Simulation summary

r²SCAN predicts that Pt2Zr2GeSi (R3m, rhombohedral) has a hole eff. mass (directional harmonic avg.) of 0.407 m₀. PBEsol predicts that Sn4CdO5 (I-4m2, tetragonal) (constrained to the CdZn4O5 lattice) has a density of states within about 0.2 eV of the Fermi energy of 0.208 states/eV per atom. r²SCAN+SOC gives Sc2PtCuAl4 (Amm2) a volume of 16.7 Å³ per atom. PBEsol+D3 predicts that strontium peroxide (Cmcm, orthorhombic) (constrained to the CaO2 lattice) has a theoretical electronic band gap of 2.51 eV. LDA predicts that MnPd2 (C2/m) (remark: not the ground state) has a magnetic moment of 1.48 μB/atom. PET-OMat-S (machine-learned potential) gives Ti3Co2Cu (P4/mmm) (+3% biaxial strain in the (001) plane) a strain energy of 9.313 meV per atom and a ⟨σ_∥⟩ (tension positive) of 3.607 GPa. r²SCAN predicts that gold (+1.5% strain applied along the [001] axis) has a resistivity–mean free path product in the basal plane of 8.546 10⁻¹⁶ Ω m² and a ρ_0λ along c of 8.468 10⁻¹⁶ Ω m². WC predicts that RbNaCu2Se2 (P-3m1) (remark: doubtful: the gap is so narrow that the bands may be inverted) has an electron band mass of 0.05 m₀. HSE06 predicts that Cd2MgHg2ZnS6 (Cm) (-1% biaxial strain in the (001) plane) has a theoretical electronic band gap of 1.85 eV. r²SCAN predicts that PtLa2S (R-3m, rhombohedral) has a lowest optical-branch frequency at the BZ center (negative for an imaginary mode) of 68.04 cm^-1. PBEsol predicts that CoCu5Al6 (C2/m) has an average nearest-neighbor distance around Co (CN = 8) of 2.511 Å and an average nearest-neighbor distance around Cu (CN = 8) of 2.541 Å. PBEsol gives silver metaborate (C2/m, monoclinic) a static ε_r of 6.8.